Task: estimate the DFT-PBEsol result for B in an interstitial position in bixbyite indium sesquioxide (net charge +3 e).
Answer: distance from B to O (the 2 nearest O) 1.48 Å, stretching force constant between B and O (the 2 nearest O) 11.1 eV/Å², distance from B to O (the 3rd to 4th nearest O) 1.51 Å, stretching force constant between B and O (the 3rd to 4th nearest O) 7.5 eV/Å², distance from B to In (the nearest In) 2.65 Å and stretching force constant between B and In (the nearest In) 5.1 eV/Å²

Task: estimate the RPBE//r2SCAN+rVV10 result for the etch step *IrO + *O → IrO2(g) (the Ir is an adatom, and takes O from the terrace) on Ir(111) at a terrace loading of 3.9 O/nm² (surface unit cell of 1.02 nm²) (remark: not checked against measurements).
Answer: reaction energy (to the adsorbed products, before desorption) 0.25 eV

Task: estimate the HISS result for a Nb dopant on a Hf site neighboring an O monovacancy in baddeleyite-type hafnium dioxide (at the O site with 3 Hf neighbors (average distance 2.08 Å), spin moment 1 μB in the -2 charge state and 2 μB in the -3 charge state, with the -2 charge state in a metastable structure) (remark: the spin is unsure).
Answer: mass-weighted displacement ΔQ between the charge states (-2/-3) 3.24 amu^½ Å and largest displacement of an atom between the charge states (-2/-3) 0.23 Å

Task: estimate the ωB97M-V/SMD//B3LYP-D4 result for the first transition state in the aqueous cleavage of the Ge-O bond of Ge(OH)3-OGe(OH)3 (a cluster model of GeO2) by H2SO4 (3 further explicit waters, etchant at 1 mol/L, its parts already together, associative path; at this point: Ge-O forms and H transfer).
Answer: Ge-O Wiberg bond order (bond to the leaving group) 0.72, intrinsic atomic orbital charge on the central Ge 1.75 e, intrinsic atomic orbital charge on the leaving O -0.92 e and Ge-O Wiberg bond order (forming bond) 0.36

Q: What does DFT (LDA) give for (In, Ta) co-doped rutile TiO$_{2}$ with 2 In and 2 Ta on Ti sites in 8 formula units (lowest arrangement found, stress-free, space group Ima2, the ideal rutile cell's axes a ≤ b, single domain at 0 K and fixed strain) (remark: the same calculation in r2SCAN+rVV10 missed its lab check; undoped rutile TiO2 comes out much too soft)?
A: The permittivity between fields of ±1 MV/cm (along b) is 90.1, the polarization induced by 1 MV/cm (along b) is 7.89 μC/cm² and the energy density stored at 1 MV/cm (along b) is 3.81 J/cm³.

Task: estimate the DFT-HSE06 result for P in an interstitial position in WO$_{3}$ (tungstic oxide) (space group P2$_{1}$/c) (remark: this charge state isn't settled).
Answer: distance from the P atom to its nearest neighbour, O (charge +5) 1.51 Å and distance from the P atom to its nearest neighbour, O (charge +3) 1.66 Å

Task: estimate the DFT-HSE06 result for a N substitutional neighboring a Zn substitutional in diamond cubic elemental silicon (space group Fd-3m) (charge 0, spin 1/2, about Cs symmetry, nucleus: Si with 3 Si at 2.33 to 2.36 Å and 1 Zn at 2.39 Å, 3.87 Å from the atom with the most spin) (remark: rough, as it's sensitive to the k-mesh; the isotropic part lacks core polarization).
Answer: isotropic ²⁹Si hyperfine coupling a 12.8 MHz and axial ²⁹Si hyperfine coupling b (A∥ = a + 2b) -1.16 MHz

Q: What does RPBE on rescaled r2SCAN geometries give for an additional F atom in a-Ti$_{35}$Al$_{15}$N$_{50}$ (in one cell, at the highest saddle of the easiest endless path, with nearby atoms Ti 1.91, Al 1.93, Ti 2.41 Å away, without zero-point energy) (remark: not checked against measurements; the glass itself settled at a saddle, which makes this unsure; for H in metallic glasses such barriers are mostly above the measured ones; a learned potential made the glass)?
A: The activation energy of permeation (per atom, from F2 gas) is -2.02 eV and the activation energy of diffusion is 2.35 eV.

Q: What does RPBE//rev-vdW-DF2 give for an adlayer of atomic I on Al-terminated NiAl(100) (1.0 nm² cell) (remark: not checked against measurements)?
A: The mean formation energy per adsorbate (1.0 per nm², against I2(g)) is -1.86 eV, the mean formation energy per adsorbate (2.0 per nm², against I2(g)) is -1.86 eV, the mean formation energy per adsorbate (3.0 per nm², against I2(g)) is -1.85 eV, the mean formation energy per adsorbate (4.0 per nm², against I2(g)) is -1.83 eV, the mean formation energy per adsorbate (5.0 per nm², against I2(g)) is -1.72 eV and the mean formation energy per adsorbate (6.0 per nm², against I2(g)) is -1.62 eV.

Q: What does r2SCAN+rVV10 give for the reaction Ru(cymene)(chd) → C16H21Ru* + H* (by C-H scission; Ru(cymene)(chd) = (1,3-cyclohexadiene)(p-cymene)ruthenium) on bare TiSi$_{2}$ (C54) (001) (1.57 nm² surface unit cell) (remark: this method missed its lab check on barriers; a higher saddle may lie on the way; the adsorbed molecule has a nearly broken bond; the slab has a lower form)?
A: The activation barrier (from the adsorbed state) is 0.36 eV.

Task: estimate the DFT-r2SCAN result for the F_O substitution in the TiN(001)/amorphous Ta$_{2}$O$_{5}$/TiN(001) sandwich (2.0 Å from the outermost electrode layer at interface 1, site with 2 Ta + 1 Ti nearest neighbours, areal density 8.6×10¹³ cm⁻²) (remark: one site in one model; includes another atom's leaving its site).
Answer: number of Bader electrons that the electrode gains from the defect 0.40, length of the F atom's shortest bond, to Ta 2.12 Å and Bader charge of the F atom -0.80 e

Q: What does scalar-relativistic r2SCAN give for an isolated neutral V–Au atom pair (lowest electronic state found, positive when Au carries the partial positive charge)?
A: The dipole moment (2.2 Å apart) is -1.87 D.

Task: estimate the LAK on r2SCAN geometries result for an O atom (bonded to 2 In and 2 Zn; to 2 In, 1 Ga and 1 Zn without the defect; 2.18 Å from the defect) at an O vacancy holding one H (charge -1; as H on metal; the missing O was bonded to 1 In, 1 Ga and 2 Zn; nearest metals Zn at 1.7 Å, Ga at 2.0 Å, Zn at 2.3 Å, In at 2.5 Å and Zn at 3.2 Å) in low-density a-InGaZnO$_{4}$ (ρ = 4.75 g/cm³) (remark: such values missed their lab check; a learned potential made the glass; it may ionize in a larger cell; metals trap two of the electrons, and in HSE06 such forms are almost never as stable as charge +1).
Answer: quadrupole coupling C_Q of ¹⁷O -1.19 MHz

Q: What does HISS give for nitrogen substituting for oxygen in amorphous indium gallium zinc oxide (In:Ga:Zn = 3:1:2) (O site, original bond lengths Zn–O 1.93 Å, In–O 2.17 Å, Zn–O 2.22 Å, In–O 2.26 Å) (remark: a learned potential made the glass; not checked against measurements, and a related check on crystals missed; a single hole may be bound too weakly; one site in one model)?
A: The transition level below conduction band (+1/0) is 0.96 eV, the transition level below conduction band (0/-1) is 0.66 eV, the transition level above valence band (+1/0) is 1.91 eV and the transition level above valence band (0/-1) is 2.21 eV.

Task: estimate the BEEF-vdW on rev-vdW-DF2 geometries result for an ordered monolayer of the carboxylic acid C12H24O3 (R-COOH → RCOO* + ½ H2, R = 11-hydroxyundecyl) on bare Ru(0001) surface (remark: this kind of calculation missed its lab check).
Answer: packing density with the lowest energy per molecule (out of 3.97, 4.54 and 5.29) 5.29 molecules/nm²

Task: estimate the r2SCAN-D4//ωB97X-D3(BJ) result for RhCl(CO) + NH$_{3}$ → RhH(NH$_{2}$)Cl(CO) (gas phase, oxidative addition) (remark: the same calculation in ωB97M-V missed its lab check on transition metals' reaction enthalpies).
Answer: reaction enthalpy at 298 K -65.5 kJ/mol